Relaxed structures from a DFT study of these cases:
- Al on Ga's site with added F near the interface of amorphous HfO2 on amorphous InGaZnO4
- Al on Ga's site near the interface of amorphous HfO2 on amorphous InGaZnO4

They can include metastable forms and reference structures, such as a clean host or a free molecule. Learned potentials proposed many of the starting structures, and made any amorphous part.

A periodic cell (AlGa19Hf40In20O160Zn20, charge +2), relaxed in r2SCAN:
260
Lattice="11 0 0 0 11 0 0 0 26.3517" pbc="T T T"
O 7.86 1.024 0.096
O 6.064 8.395 0.114
In 1.724 9.313 0.235
O 4.403 5.713 0.429
O 5.185 0.095 0.465
Ga 0.889 4.346 0.715
O 3.445 8.265 0.66
In 9.533 2.18 0.89
O 10.387 5.602 0.889
Zn 5.222 2.043 0.989
O 0.205 7.97 1.123
Zn 6.986 7.517 1.608
O 7.609 9.784 1.562
O 7.186 5.431 1.692
In 4.833 9.571 1.815
In 1.885 1.053 1.908
In 9.71 9.574 1.856
O 0.758 10.301 1.856
Zn 7.252 0.61 2.048
O 0.759 2.856 1.99
O 1.861 5.378 1.982
O 3.663 2.164 2.199
Ga 9.008 5.513 2.232
In 3.651 6.606 2.213
O 8.78 7.464 2.3
O 6.637 2.427 2.35
Ga 0.663 6.779 2.474
O 9.236 0.85 2.643
O 9.224 3.664 2.646
O 5.365 7.761 2.79
O 3.216 10.46 2.844
Zn 2.957 3.785 2.907
Zn 6.208 4.218 2.921
O 1.997 7.84 3.124
O 5.872 10.896 3.386
O 4.52 4.887 3.473
O 10.458 5.943 3.635
Ga 1.63 9.627 3.583
Zn 4.234 0.953 3.717
In 0.104 3.851 3.797
Zn 8.171 2.457 3.883
O 10.314 9.294 3.924
O 1.217 0.625 4.101
O 7.653 5.987 4.531
In 9.115 7.607 4.529
In 10.186 0.369 4.601
O 1.995 4.006 4.591
In 5.778 7.19 4.769
Ga 6.832 10.386 4.851
O 6.766 3.265 5.046
O 3.665 6.825 4.956
O 7.28 8.657 4.985
O 8.161 0.683 5.241
O 10.166 2.649 5.192
O 3.735 1.73 5.4
O 2.065 9.444 5.443
In 3.637 4.815 5.576
Ga 7.255 4.817 5.897
In 2.013 0.626 6.099
Zn 5.418 2.161 6.077
Ga 2.988 8.014 6.137
O 5.628 5.602 6.334
O 5.969 0.072 6.355
O 9.899 7.523 6.486
O 10.946 10.742 6.505
O 4.747 8.461 6.74
Zn 0.374 8.802 6.784
Ga 10.603 3.069 6.942
Ga 7.723 0.972 7.095
O 0.052 4.776 7.442
O 8.32 4.89 7.403
O 1.808 7.447 7.412
Ga 4.862 10.132 7.495
O 0.973 1.937 7.599
O 3.266 4.52 7.606
Ga 9.738 6.107 7.602
O 6.422 2.223 7.739
Zn 5.547 6.952 7.749
O 3.133 10.732 7.726
O 9.159 2.176 7.766
Zn 1.717 5.627 8.107
O 8.431 10.603 8.101
In 10.386 0.401 8.446
O 7.198 7.256 8.699
O 0.571 9.541 8.845
In 7.777 3.468 8.934
O 5.701 10.375 9.11
Zn 1.989 2.304 9.157
Ga 4.176 4.549 9.292
O 4.505 6.466 9.301
O 10.234 6.681 9.346
In 7.571 9.169 9.277
Ga 2.348 10.011 9.269
Zn 5.476 1.413 9.431
O 3.912 2.677 9.553
O 6.077 4.482 10.014
O 3.625 8.946 10.047
O 2.389 5.425 10.125
Ga 10.88 8.338 10.081
O 2.091 0.491 10.277
O 7.125 1.958 10.304
O 10.07 0.964 10.405
O 8.947 3.984 10.63
In 6.328 6.589 10.57
Ga 3.142 7.167 10.555
O 9.256 9.046 10.621
Ga 9.6 5.702 10.799
O 1.337 2.793 10.942
Al 4.938 9.845 10.96
O 1.381 7.92 11.083
O 6.405 8.774 11.083
O 4.969 0.613 11.214
In 8.306 0.66 11.371
Zn 0.611 0.598 11.56
In 3.346 1.851 11.562
O 8.171 6.472 11.646
Zn 6.796 3.384 11.714
Ga 1.698 4.44 11.651
O 10.975 5.218 11.914
O 4.538 6.803 11.936
O 3.504 3.941 12.121
In 9.869 3.239 12.464
In 8.621 8.471 12.594
O 0.218 9.932 12.552
O 4.353 9.596 12.676
O 7.936 2.179 12.891
Ga 4.461 5.239 12.899
Ga 1.04 8.327 12.967
O 8.014 10.506 13.021
O 6.197 4.565 13.149
O 10.787 1.554 13.187
O 2.651 1.009 13.321
Zn 5.532 8.295 13.328
O 2.007 6.684 13.439
O 10.387 7.482 13.392
O 1.176 3.918 13.584
Zn 7.756 5.824 13.74
O 7.199 7.664 13.851
O 9.376 4.61 14.001
Zn 10.304 10.729 13.983
Hf 0.217 5.718 14.144
Zn 3.309 10.307 14.118
Hf 1.439 2.123 14.461
Hf 7.428 0.972 14.619
O 4.247 5.495 14.73
O 1.881 8.874 14.687
O 5.659 2.256 15.047
Hf 2.998 7.126 15.243
O 4.723 8.232 15.17
Hf 5.679 4.231 15.394
O 8.979 10.887 15.384
O 0.681 0.319 15.511
O 8.431 2.362 15.725
O 7.339 5.23 15.703
O 6.098 10.836 15.712
O 2.885 2.611 15.838
O 1.643 5.661 15.822
O 0.096 2.795 15.921
O 10.193 6.021 15.923
O 3.377 10.711 16.033
Hf 9.193 4.267 16.202
Hf 4.524 1.261 16.501
Hf 10.008 1.163 16.579
Hf 5.83 9.024 16.697
Hf 1.323 9.739 16.7
O 7.519 8.076 16.904
O 2.416 7.87 17.1
O 10.818 8.27 17.119
O 5.38 4.247 17.322
Hf 0.606 6.418 17.444
Hf 1.773 3.356 17.472
O 10.891 4.338 17.645
O 5.064 7.385 17.802
O 10.491 10.61 17.828
O 5.842 1.444 18.03
O 8.31 4.616 17.97
Hf 6.768 6.097 18.111
Hf 9.05 8.767 18.123
O 9.344 1.998 18.303
O 3.473 2.269 18.254
O 2.272 10.269 18.33
O 2.122 5.145 18.543
O 5.136 9.88 18.491
O 7.985 10.421 18.567
O 1.033 1.984 18.654
Hf 3.549 8.494 18.978
Hf 5.22 3.206 19.138
O 8.121 7.182 19.167
Hf 9.841 3.798 19.311
O 10.595 6.109 19.315
Hf 9.663 0.44 19.642
Hf 6.316 0.228 19.738
Hf 2.556 0.841 19.671
O 5.844 5.294 19.666
O 1.667 7.765 19.655
O 9.981 8.888 19.975
O 6.844 2.488 20.15
O 4.559 1.254 20.362
Hf 1.399 5.759 20.367
O 0.506 0.161 20.604
O 8.642 4.79 20.552
O 4.28 7.585 20.619
O 2.995 9.909 20.595
O 0.445 4.026 20.722
O 9.677 2.22 20.777
O 4.168 3.821 20.771
O 8.107 0.169 20.931
Hf 9.268 6.715 20.892
Hf 0.805 9.111 21.017
O 2.272 1.984 21.381
O 5.98 9.912 21.43
Hf 4.689 5.71 21.559
Hf 7.551 3.513 21.717
O 0.176 7.022 21.741
O 7.891 7.825 21.847
Hf 0.383 2.235 21.872
O 2.567 5.935 21.978
Hf 4.181 9.212 22.23
Hf 4.126 2.322 22.302
O 6.524 5.184 22.273
Hf 7.904 9.776 22.394
O 2.08 8.683 22.594
O 10.05 9.552 22.576
O 4.03 0.212 22.825
O 6.165 2.406 22.874
O 8.975 5.663 22.868
O 5.091 7.366 23.073
O 4.158 4.276 23.19
O 8.7 2.904 23.274
Hf 1.533 6.955 23.44
O 0.605 0.808 23.455
O 0.402 3.393 23.519
Hf 7.258 6.713 23.537
O 8.5 0.113 24.037
O 7.251 8.749 24.115
O 3.264 2.114 24.284
Hf 9.693 4.417 24.352
Hf 10.398 10.416 24.374
O 3.967 9.255 24.496
O 6.11 0.301 24.569
Hf 7.293 1.996 24.577
O 0.098 6.022 24.603
O 2.96 6.327 24.701
Hf 4.111 0.232 24.856
O 5.884 5.822 24.872
O 0.601 8.632 24.886
Hf 1.197 2.062 25.002
Hf 4.003 4.337 25.15
O 8.477 6.324 25.27
Hf 4.579 7.417 25.3
O 8.248 3.578 25.645
O 5.577 3.063 25.719
Hf 7.263 10.013 25.773
O 10.778 0.816 25.926
O 10.755 3.353 25.925
Hf 10.149 7.267 25.869
O 9.288 9.25 25.93
O 2.273 3.681 26.008
O 2.376 0.38 26.108
Zn 6.869 4.842 26.238

A periodic cell (AlGa19Hf40In20O160Zn20, charge -1, net moment 1 μB), relaxed in r2SCAN:
260
Lattice="11 0 0 0 11 0 0 0 26.3517" pbc="T T T"
O 7.882 1.055 0.046
O 6.059 8.396 0.097
In 1.727 9.314 0.238
O 4.378 5.71 0.422
O 5.179 0.086 0.454
Ga 0.864 4.34 0.712
O 3.444 8.267 0.658
In 9.543 2.16 0.902
O 10.366 5.593 0.868
Zn 5.235 2.028 0.999
O 0.216 7.957 1.114
O 7.622 9.792 1.523
Zn 6.976 7.505 1.599
O 7.18 5.433 1.689
In 4.842 9.574 1.82
O 0.74 10.298 1.837
In 1.877 1.046 1.915
In 9.693 9.568 1.863
O 0.733 2.839 1.97
O 1.84 5.368 1.977
Zn 7.272 0.609 2.073
O 3.654 2.158 2.191
Ga 8.995 5.52 2.23
In 3.647 6.596 2.207
O 6.631 2.433 2.34
O 8.789 7.47 2.291
Ga 0.662 6.777 2.477
O 9.264 0.848 2.64
O 9.223 3.667 2.64
O 5.359 7.759 2.786
O 3.196 10.448 2.825
Zn 2.961 3.779 2.909
Zn 6.204 4.215 2.929
O 1.996 7.836 3.121
O 5.841 10.87 3.392
O 4.508 4.898 3.451
O 10.458 5.941 3.632
Ga 1.608 9.62 3.584
Zn 4.22 0.939 3.72
In 0.1 3.849 3.793
Zn 8.152 2.461 3.863
O 10.343 9.296 3.923
O 1.219 0.623 4.091
O 7.66 6.003 4.519
In 9.123 7.613 4.522
In 10.188 0.382 4.605
O 1.992 4.006 4.583
In 5.778 7.207 4.77
Ga 6.828 10.398 4.846
O 6.758 3.295 5.012
O 3.658 6.816 4.962
O 7.294 8.671 4.977
O 8.159 0.702 5.222
O 10.181 2.646 5.198
O 3.724 1.734 5.393
O 2.059 9.438 5.441
In 3.653 4.799 5.57
Ga 7.265 4.828 5.885
In 2.01 0.633 6.104
Zn 5.41 2.189 6.069
Ga 2.99 8.014 6.138
O 5.964 0.1 6.333
O 5.642 5.619 6.329
O 9.917 7.537 6.479
O 10.954 10.759 6.51
O 4.757 8.473 6.709
Zn 0.384 8.82 6.793
Ga 10.617 3.078 6.947
Ga 7.728 0.996 7.087
O 0.069 4.791 7.429
O 8.332 4.91 7.391
O 1.821 7.463 7.433
Ga 4.87 10.145 7.474
O 0.982 1.947 7.617
O 3.27 4.519 7.604
Ga 9.752 6.119 7.594
O 6.444 2.259 7.705
Zn 5.561 6.973 7.741
O 3.132 10.722 7.719
O 9.175 2.191 7.773
Zn 1.732 5.634 8.105
O 8.448 10.613 8.073
In 10.387 0.421 8.463
O 7.204 7.28 8.703
In 7.769 3.49 8.923
O 0.585 9.558 8.858
O 5.718 10.386 9.065
Zn 2.001 2.309 9.176
Ga 4.184 4.554 9.285
O 4.497 6.482 9.274
O 10.257 6.685 9.34
In 7.553 9.207 9.276
Ga 2.373 10.012 9.276
Zn 5.471 1.386 9.428
O 3.915 2.685 9.565
O 6.072 4.505 10.024
O 2.406 5.408 10.138
Ga 10.889 8.345 10.082
O 3.644 8.955 10.077
O 2.112 0.491 10.288
O 7.125 1.989 10.288
O 10.047 0.961 10.437
O 8.99 3.983 10.597
In 6.322 6.618 10.565
Ga 3.153 7.166 10.557
O 9.262 9.038 10.624
Ga 9.622 5.701 10.786
O 1.311 2.771 10.965
O 1.389 7.91 11.084
O 6.426 8.804 11.096
Al 4.918 9.834 11.084
O 5.01 0.598 11.254
In 8.238 0.63 11.345
Zn 0.614 0.615 11.559
In 3.389 1.819 11.567
O 8.176 6.445 11.636
Zn 6.753 3.356 11.705
Ga 1.707 4.416 11.653
O 10.991 5.218 11.916
O 4.54 6.752 11.909
O 3.498 3.9 12.155
In 9.857 3.208 12.418
In 8.587 8.445 12.572
O 0.278 9.953 12.571
O 4.282 9.466 12.726
O 7.913 2.155 12.891
Ga 4.462 5.216 12.89
Ga 1.053 8.329 12.967
O 8.089 10.502 13.051
O 10.78 1.56 13.219
O 6.19 4.528 13.159
O 2.665 1.012 13.338
O 2.01 6.687 13.449
O 10.393 7.486 13.381
Zn 5.516 8.249 13.431
O 1.19 3.921 13.598
Zn 7.766 5.79 13.707
O 7.21 7.622 13.852
Zn 10.248 10.723 13.941
O 9.389 4.585 13.983
Hf 0.22 5.715 14.125
Zn 3.317 10.303 14.127
Hf 1.44 2.119 14.455
Hf 7.434 0.969 14.627
O 4.253 5.5 14.724
O 1.866 8.857 14.728
O 5.664 2.253 15.066
Hf 2.992 7.125 15.259
O 4.709 8.211 15.284
Hf 5.678 4.232 15.393
O 8.979 10.881 15.409
O 0.685 0.318 15.523
O 8.444 2.357 15.721
O 7.347 5.206 15.681
O 6.099 10.829 15.719
O 2.89 2.613 15.845
O 1.647 5.649 15.832
O 0.109 2.797 15.932
O 10.197 6.016 15.911
O 3.372 10.717 16.042
Hf 9.194 4.265 16.189
Hf 4.526 1.26 16.514
Hf 10.022 1.158 16.576
Hf 5.833 9.032 16.742
Hf 1.321 9.736 16.697
O 7.519 8.061 16.912
O 2.408 7.852 17.128
O 10.81 8.265 17.119
O 5.385 4.268 17.329
Hf 0.601 6.414 17.44
Hf 1.768 3.354 17.468
O 10.886 4.34 17.65
O 10.486 10.603 17.828
O 5.088 7.395 17.884
O 5.852 1.463 18.031
O 8.31 4.61 17.958
Hf 6.747 6.101 18.131
Hf 9.043 8.759 18.123
O 9.334 1.984 18.3
O 3.471 2.277 18.261
O 2.263 10.268 18.335
O 2.116 5.145 18.55
O 5.112 9.908 18.508
O 1.028 1.977 18.645
O 7.967 10.407 18.56
Hf 3.549 8.496 18.995
Hf 5.219 3.21 19.145
O 8.118 7.181 19.179
Hf 9.828 3.784 19.3
O 10.589 6.127 19.312
Hf 9.665 0.426 19.639
Hf 6.309 0.243 19.737
Hf 2.557 0.841 19.672
O 5.841 5.29 19.685
O 1.664 7.772 19.675
O 9.976 8.916 19.968
O 6.845 2.501 20.156
O 4.559 1.266 20.364
Hf 1.387 5.766 20.367
O 8.633 4.782 20.534
O 0.511 0.164 20.6
O 4.265 7.588 20.639
O 2.997 9.921 20.602
O 0.429 4.033 20.715
O 9.688 2.208 20.763
O 4.163 3.826 20.78
O 8.105 0.171 20.921
Hf 9.259 6.697 20.899
Hf 0.793 9.119 21.029
O 2.268 1.993 21.374
O 5.982 9.916 21.431
Hf 4.676 5.716 21.579
Hf 7.54 3.534 21.73
O 0.163 7.021 21.743
O 7.9 7.825 21.847
Hf 0.38 2.24 21.871
O 2.552 5.933 21.978
Hf 4.181 9.22 22.244
Hf 4.124 2.328 22.313
O 6.515 5.197 22.272
Hf 7.899 9.775 22.388
O 2.078 8.686 22.592
O 10.07 9.548 22.558
O 4.027 0.219 22.829
O 6.159 2.417 22.864
O 8.96 5.642 22.852
O 5.088 7.379 23.074
O 4.15 4.284 23.202
O 8.711 2.893 23.256
O 0.605 0.811 23.441
Hf 1.528 6.961 23.448
O 0.405 3.398 23.512
Hf 7.25 6.719 23.552
O 8.512 0.112 24.002
O 7.25 8.76 24.106
O 3.256 2.115 24.283
Hf 9.681 4.425 24.347
Hf 10.395 10.413 24.368
O 3.965 9.26 24.495
O 6.117 0.306 24.557
Hf 7.306 1.995 24.576
O 0.093 6.02 24.595
O 2.952 6.336 24.689
Hf 4.118 0.236 24.862
O 5.893 5.834 24.874
O 0.611 8.625 24.877
Hf 1.194 2.057 24.997
Hf 3.994 4.345 25.17
O 8.486 6.351 25.248
Hf 4.583 7.414 25.312
O 8.22 3.616 25.599
O 5.559 3.059 25.719
Hf 7.265 10.024 25.784
O 10.787 0.801 25.906
O 10.733 3.337 25.912
Hf 10.151 7.273 25.866
O 9.296 9.249 25.897
O 2.249 3.688 25.997
O 2.374 0.383 26.099
Zn 6.834 4.827 26.251

A periodic cell (AlGa19Hf40In20O160Zn20), relaxed in r2SCAN:
260
Lattice="11 0 0 0 11 0 0 0 26.3517" pbc="T T T"
O 7.883 1.051 0.059
O 6.061 8.403 0.11
In 1.73 9.321 0.237
O 4.389 5.713 0.437
O 5.187 0.092 0.467
Ga 0.884 4.343 0.718
O 3.445 8.271 0.668
In 9.541 2.169 0.89
O 10.395 5.609 0.895
Zn 5.24 2.031 0.996
O 0.212 7.974 1.122
O 7.637 9.787 1.536
Zn 6.984 7.506 1.6
O 7.19 5.435 1.689
In 4.847 9.573 1.821
In 1.89 1.05 1.91
In 9.703 9.567 1.863
O 0.748 10.306 1.852
O 0.759 2.849 1.987
O 1.854 5.369 1.992
Zn 7.272 0.607 2.067
O 3.666 2.16 2.202
Ga 9.004 5.522 2.236
In 3.647 6.606 2.207
O 8.791 7.465 2.315
O 6.628 2.434 2.354
Ga 0.657 6.775 2.471
O 9.232 3.674 2.643
O 9.259 0.875 2.655
O 5.365 7.756 2.792
O 3.206 10.452 2.835
Zn 2.961 3.782 2.906
Zn 6.193 4.221 2.896
O 1.99 7.835 3.128
O 5.852 10.87 3.401
O 4.515 4.892 3.474
O 10.468 5.941 3.648
Ga 1.618 9.623 3.581
Zn 4.233 0.943 3.719
Zn 8.15 2.461 3.845
In 0.108 3.853 3.793
O 10.335 9.304 3.931
O 1.228 0.63 4.102
O 7.666 5.996 4.537
In 9.127 7.612 4.525
In 10.195 0.39 4.601
O 2 4 4.593
In 5.787 7.194 4.765
Ga 6.84 10.389 4.848
O 6.779 3.271 5.038
O 3.669 6.825 4.958
O 7.294 8.661 4.992
O 8.173 0.684 5.238
O 10.193 2.653 5.202
O 3.741 1.734 5.401
O 2.064 9.442 5.441
In 3.647 4.815 5.568
Ga 7.266 4.816 5.892
In 2.021 0.631 6.101
Zn 5.433 2.166 6.069
Ga 2.996 8.018 6.135
O 5.974 0.091 6.336
O 5.64 5.606 6.329
O 9.918 7.531 6.483
O 10.96 10.757 6.508
O 4.76 8.469 6.716
Zn 0.388 8.815 6.785
Ga 10.625 3.074 6.948
Ga 7.737 0.984 7.092
O 0.07 4.785 7.441
O 8.335 4.901 7.398
O 1.822 7.453 7.417
Ga 4.877 10.14 7.477
O 0.993 1.944 7.609
O 3.274 4.519 7.594
Ga 9.753 6.114 7.598
O 6.456 2.247 7.713
Zn 5.562 6.965 7.738
O 3.139 10.719 7.715
O 9.185 2.182 7.773
Zn 1.735 5.632 8.11
O 8.454 10.608 8.087
In 10.4 0.41 8.455
O 7.205 7.271 8.696
O 0.591 9.549 8.848
In 7.782 3.474 8.929
O 5.728 10.384 9.062
Zn 2.007 2.309 9.17
Ga 4.191 4.552 9.279
O 4.501 6.473 9.27
O 10.252 6.688 9.34
In 7.552 9.197 9.271
Ga 2.376 10.01 9.274
Zn 5.481 1.385 9.436
O 3.921 2.689 9.555
O 6.087 4.498 10.008
O 2.403 5.412 10.125
Ga 10.888 8.349 10.081
O 3.648 8.952 10.067
O 2.108 0.494 10.272
O 7.141 1.972 10.295
O 10.072 0.951 10.42
O 8.991 3.982 10.602
In 6.324 6.614 10.566
Ga 3.156 7.164 10.554
O 9.261 9.045 10.613
Ga 9.62 5.703 10.788
O 1.322 2.779 10.952
O 1.39 7.913 11.074
O 6.427 8.801 11.081
Al 4.92 9.832 11.081
O 4.992 0.597 11.238
In 8.289 0.655 11.363
Zn 0.63 0.613 11.565
In 3.385 1.828 11.563
Ga 1.708 4.423 11.65
O 8.177 6.455 11.627
Zn 6.778 3.363 11.706
O 10.993 5.222 11.909
O 4.541 6.749 11.896
O 3.498 3.909 12.146
In 9.879 3.228 12.44
In 8.595 8.456 12.571
O 0.26 9.942 12.554
O 4.288 9.466 12.723
O 7.936 2.171 12.891
Ga 4.465 5.221 12.89
Ga 1.056 8.326 12.964
O 8.052 10.505 13.027
O 6.196 4.537 13.146
O 10.786 1.554 13.201
O 2.652 1.006 13.322
O 2.014 6.685 13.437
O 10.393 7.485 13.372
Zn 5.527 8.269 13.446
O 1.176 3.916 13.589
Zn 7.766 5.798 13.719
O 7.219 7.631 13.847
O 9.39 4.599 13.985
Zn 10.292 10.72 13.963
Hf 0.223 5.721 14.131
Zn 3.322 10.306 14.125
Hf 1.445 2.119 14.461
Hf 7.434 0.968 14.623
O 4.258 5.505 14.72
O 1.867 8.859 14.716
O 5.665 2.254 15.06
Hf 2.997 7.131 15.255
O 4.715 8.216 15.287
Hf 5.678 4.232 15.398
O 8.984 10.881 15.387
O 0.684 0.315 15.513
O 8.442 2.355 15.722
O 7.349 5.204 15.679
O 6.105 10.829 15.719
O 2.892 2.617 15.84
O 1.649 5.657 15.823
O 0.106 2.792 15.928
O 10.2 6.016 15.914
O 3.369 10.725 16.036
Hf 9.197 4.265 16.195
Hf 4.534 1.259 16.515
Hf 10.016 1.158 16.575
Hf 1.327 9.736 16.702
Hf 5.844 9.03 16.75
O 7.528 8.057 16.915
O 2.415 7.856 17.122
O 10.818 8.264 17.122
O 5.387 4.266 17.33
Hf 0.608 6.413 17.443
Hf 1.774 3.351 17.474
O 10.893 4.338 17.648
O 10.493 10.604 17.823
O 5.095 7.395 17.886
O 5.858 1.462 18.031
O 8.315 4.612 17.962
Hf 6.755 6.102 18.139
Hf 9.051 8.756 18.129
O 9.341 1.986 18.3
O 3.477 2.273 18.258
O 2.271 10.268 18.336
O 2.122 5.143 18.548
O 5.118 9.909 18.509
O 7.976 10.406 18.558
O 1.034 1.978 18.652
Hf 3.558 8.494 18.999
Hf 5.223 3.207 19.147
O 8.125 7.181 19.186
Hf 9.837 3.786 19.305
O 10.597 6.123 19.315
Hf 9.674 0.426 19.639
Hf 6.317 0.243 19.739
Hf 2.565 0.84 19.675
O 5.849 5.286 19.69
O 1.673 7.769 19.674
O 9.987 8.916 19.971
O 6.85 2.496 20.157
O 4.565 1.266 20.366
Hf 1.396 5.764 20.37
O 8.644 4.782 20.545
O 0.518 0.164 20.605
O 4.274 7.588 20.644
O 3.002 9.918 20.605
O 0.439 4.031 20.72
O 9.695 2.207 20.764
O 4.171 3.824 20.784
O 8.114 0.167 20.921
Hf 9.268 6.7 20.905
Hf 0.804 9.117 21.029
O 2.276 1.99 21.379
O 5.989 9.918 21.436
Hf 4.686 5.714 21.582
Hf 7.542 3.532 21.729
O 0.175 7.021 21.746
Hf 0.388 2.237 21.871
O 7.905 7.827 21.852
O 2.561 5.93 21.982
Hf 4.189 9.219 22.246
Hf 4.13 2.327 22.316
O 6.525 5.198 22.279
Hf 7.904 9.776 22.391
O 2.087 8.684 22.597
O 10.073 9.549 22.567
O 4.034 0.217 22.835
O 6.166 2.413 22.87
O 8.972 5.655 22.866
O 5.096 7.381 23.083
O 4.16 4.282 23.207
O 8.713 2.901 23.259
O 0.614 0.812 23.449
Hf 1.54 6.959 23.448
O 0.41 3.396 23.518
Hf 7.258 6.721 23.556
O 8.517 0.117 24.01
O 7.261 8.758 24.116
O 3.263 2.114 24.29
Hf 9.695 4.423 24.345
Hf 10.402 10.416 24.368
O 3.968 9.26 24.505
O 6.123 0.303 24.566
Hf 7.313 1.991 24.577
O 0.105 6.02 24.603
O 2.962 6.335 24.699
Hf 4.125 0.236 24.864
O 5.9 5.835 24.882
O 0.618 8.63 24.883
Hf 1.204 2.063 25.001
Hf 4.01 4.348 25.174
O 8.494 6.344 25.268
Hf 4.589 7.416 25.314
O 8.246 3.6 25.617
O 5.575 3.062 25.724
Hf 7.275 10.022 25.789
O 10.793 0.811 25.916
O 10.752 3.35 25.924
Hf 10.161 7.275 25.866
O 9.304 9.252 25.904
O 2.27 3.686 26.01
O 2.383 0.385 26.112
Zn 6.865 4.832 26.241
